Simulation summary

the reaction HCOOH* → COOH* + H* on Rh(111) precovered with 1.3 hfac per nm², 1.57 nm² cell, hfac: hexafluoroacetylacetonate by harmonic transition-state theory on optB88-vdW//rev-vdW-DF2 (remark: the same calculation in rev-vdW-DF2 missed its lab check on clean surfaces' barriers) => log₁₀ of the forward rate constant k<sub>f</sub> (s⁻¹) at 200 °C 7.6, log₁₀ of the forward rate constant k<sub>f</sub> (s⁻¹) at 300 °C 8.5, log₁₀ of the forward rate constant k<sub>f</sub> (s⁻¹) at 400 °C 9.1, log10 k<sub>b</sub> (s⁻¹ per site, unit coverages) at 300 °C 3.5
Langmuir–Hinshelwood step EtCp_ad + O_ad → cyclo[C(CH<sub>2</sub>CH<sub>2</sub>)CHCHCHCH]_ad + OH_ad on Ir(100) by harmonic transition-state theory on optB88-vdW//rev-vdW-DF2 (remark: the same calculation in rev-vdW-DF2 missed its lab check on barriers) => log10 of the forward rate coefficient in s⁻¹ per surface site at 200 °C, for unit coverages of the reactants 2.5, log10 of the forward rate coefficient in s⁻¹ per surface site at 300 °C, for unit coverages of the reactants 4.1, log10 of the forward rate coefficient in s⁻¹ per surface site at 400 °C, for unit coverages of the reactants 5.2, log10 k<sub>b</sub> (s⁻¹ per site, unit coverages) at 300 °C 1.4